DFT results

| crystal | symmetry | case | method | remark | result |
|---|---|---|---|---|---|
| 4H-SiC | P63mc | Al on Si's site next to vanadium (V, which isn't a vacancy) on Si's site, in its lowest form at each charge | DD-r2SCAN | not checked against measurements | (0/-1) charge transition level above the VBM 1.70 eV; pressure dependence of the (0/-1) level above E$_V$, d(E$_T$ − E$_V$)/dP 14 meV/GPa; shift per unit pressure of the (0/-1) trap depth measured from the conduction band edge, E$_C$ − E$_T$ -11 meV/GPa |
| monoclinic HfO2 | P21/c | vacancy of Hf next to interstitial H, net spin 1 μB at charge 0 and 0 μB at charge -1 | DD-r2SCAN | - | (0/-1) charge transition level above the VBM 2.18 eV; (0/-1) charge transition level below the CBM 4.40 eV |